Calculated properties

Calculations on the neutral Fe self-interstitial (Fe(i)) in LaFeSi3 (I4mm) (25-atom supercell, elemental reference states) with WC (remark: doubtful: it includes the strain energy of another functional's geometry) yield an E_f of 0.66 eV. Calculations on a neutral missing Ta atom (v(Ta)) (next to 1 Ni and 3 Ru) in Ta2RuNiSi2 (R3m) (24-atom supercell, elemental reference states) with r2SCAN+rVV10 yield an E_f of 3.09 eV.